## Ge3SiO8 [Cmmm]
DFT (r2SCAN) results
modulus of rigidity (G): 165 GPa
Young's modulus (Y): 410 GPa

## tetragonal ZrNb2O6 [P42/mnm, #136]
DFT-PBE results
modulus of rigidity (G): 82 GPa
Young's modulus (Y): 218 GPa

## hexagonal LuPdIn [P-62m, #189], non-spin-polarized
DFT (r2SCAN) results
modulus of rigidity (G): 32 GPa
Young's modulus (Y): 88 GPa

## tetragonal NiPdS2 [P-4m2, #115]
DFT (r2SCAN) results
modulus of rigidity (G): 22 GPa
Young's modulus (Y): 63 GPa

## monoclinic Gd2(CN2)3 [C2/m, #12]
r2SCAN+rVV10 results
modulus of rigidity (G): 43 GPa
Young's modulus (Y): 113 GPa

## ThCr2Si2-type SrCo2Si2, non-spin-polarized
DFT (r2SCAN) results
modulus of rigidity (G): 67 GPa
Young's modulus (Y): 159 GPa

## wurtzite beryllium oxide [P63mc, #186]
DFT-PBE results
modulus of rigidity (G): 154 GPa
Young's modulus (Y): 371 GPa
measured: shear modulus 162 GPa (bromellite, 298 K), Young's modulus 345 GPa (sintered ceramic)

## NpZrCN [P4/nmm]
DFT (r2SCAN) results
modulus of rigidity (G): 103 GPa
Young's modulus (Y): 260 GPa

## ScNi [Pnma]
DFT (r2SCAN) results
modulus of rigidity (G): 29 GPa
Young's modulus (Y): 80 GPa

## monoclinic LuPt2Si2 [C2/m, #12]
DFT (r2SCAN) results
modulus of rigidity (G): 68.7 GPa
Young's modulus (Y): 181 GPa

## orthorhombic ZrCuSn [Pnma, #62]
DFT (r2SCAN) results
modulus of rigidity (G): 57 GPa
Young's modulus (Y): 147 GPa

## cubic chromium tribromide [Pm-3m, #221]
r2SCAN+U results
modulus of rigidity (G): 22 GPa
Young's modulus (Y): 54 GPa

## CsICl2 [Pa-3]
DFT (r2SCAN) results
modulus of rigidity (G): 2 GPa
Young's modulus (Y): 6 GPa

## orthorhombic RbBaInThTe5 [Cmc21, #36]
r2SCAN+rVV10 results
modulus of rigidity (G): 13.5 GPa
Young's modulus (Y): 33.9 GPa

## orthorhombic TaOsSi [Pnma, #62]
DFT-PBE results
modulus of rigidity (G): 113 GPa
Young's modulus (Y): 297 GPa

## orthorhombic FeNiB2 [Pmc21, #26]
DFT-PBE results
modulus of rigidity (G): 144 GPa
Young's modulus (Y): 372 GPa

## rhombohedral CrMoN2 [R3m, #160]
DFT (r2SCAN) results
modulus of rigidity (G): 162 GPa
Young's modulus (Y): 409 GPa

## Sr2ScAlO5 [Ima2]
DFT (r2SCAN) results
modulus of rigidity (G): 70 GPa
Young's modulus (Y): 176 GPa

## monoclinic ScNiBe2 [C2/m, #12]
DFT-PBE results
modulus of rigidity (G): 55 GPa
Young's modulus (Y): 142 GPa

## cubic lithium barium fluoride [Pm-3m, #221]
DFT (r2SCAN) results
modulus of rigidity (G): 49.2 GPa
Young's modulus (Y): 123 GPa
measured: shear modulus 45.78 GPa (cubic, 293 K, Hill average of single-crystal elastic constants, ultrasonic pulse)

## Pr3Mg3CuAg2 [P-62m]
DFT-PBE results
modulus of rigidity (G): 14 GPa
Young's modulus (Y): 39 GPa

## MnZrS2 [P63/mmc]
DFT (r2SCAN) results
modulus of rigidity (G): 65 GPa
Young's modulus (Y): 162 GPa

## scheelite yttrium lithium fluoride
r2SCAN+rVV10 results
modulus of rigidity (G): 33 GPa
Young's modulus (Y): 89 GPa
measured: shear modulus 32 GPa, Young's modulus 76 GPa (laser rod material)

## SrPdF4 [I4/mcm]
r2SCAN+rVV10 results
modulus of rigidity (G): 24 GPa
Young's modulus (Y): 65 GPa